Ni₄SiP (P6̄); r2SCAN meta-GGA; density 7.47 g/cc; formation energy with respect to competing phases 13 meV per atom; atomisation energy per atom 4.96 eV per atom; total density of states (TDOS) at EF 0.36 per eV per atom
LiIrAl₂ (Fm3̄m); DFT (PBE); density 7.63 g/cc; formation energy with respect to competing phases -123 meV per atom; atomisation energy per atom 4.68 eV per atom; total density of states (TDOS) at EF 0.39 per eV per atom
Sr₂WO₅ (Pnma); r2SCAN meta-GGA; density 6.66 g/cc; formation energy with respect to competing phases 4 meV per atom; atomisation energy per atom 6.18 eV per atom
Li₄Ca₃O₅ (R3̄m); r2SCAN meta-GGA; density 2.88 g/cc; atomisation energy per atom 4.82 eV per atom
Sc₃MoIr₂Si₃ (Amm2); r2SCAN meta-GGA; density 8.10 g/cc; formation energy with respect to competing phases 81 meV per atom; atomisation energy per atom 6.06 eV per atom; total density of states (TDOS) at EF 0.47 per eV per atom
LaNiC2 (Amm2); r2SCAN meta-GGA; density 6.61 g/cc; formation energy with respect to competing phases -33 meV per atom; atomisation energy per atom 6.30 eV per atom; total density of states (TDOS) at EF 0.51 per eV per atom
LaTeBr (Pmmn); r2SCAN+D4; density 4.82 g/cc; formation energy with respect to competing phases 85 meV per atom
RbICl (I4/mmm); r2SCAN+rVV10; density 3.51 g/cc; atomisation energy per atom 2.71 eV per atom
VMo₃S₇ (R3); r2SCAN meta-GGA; density 4.65 g/cc; formation energy with respect to competing phases 89 meV per atom; atomisation energy per atom 4.79 eV per atom
TlZrTe₂ (P3m1); r2SCAN meta-GGA; density 6.85 g/cc; formation energy with respect to competing phases 77 meV per atom; atomisation energy per atom 3.83 eV per atom; total density of states (TDOS) at EF 0.68 per eV per atom
RbAl(SeO₄)₂ (P3̄); r2SCAN meta-GGA; density 3.70 g/cc; formation energy with respect to competing phases -47 meV per atom; atomisation energy per atom 4.18 eV per atom
A15 V₃Pt (Pm3̄n); DFT (PBE); density 10.38 g/cc; atomisation energy per atom 5.86 eV per atom; total density of states (TDOS) at EF 1.67 per eV per atom